Simulation summary

PET-OMAD-S (machine-learned potential) predicts that CaAg2S2 [I41/amd] has a shear modulus (VRH average) of 18.27 GPa, a Young's modulus (Voigt–Reuss–Hill average) of 48.78 GPa, an elastic tensor component C11 of 75.08 GPa, an elastic tensor component C12 of 19.28 GPa, an elastic tensor component C13 of 37.36 GPa and an elastic tensor component C33 of 132.7 GPa.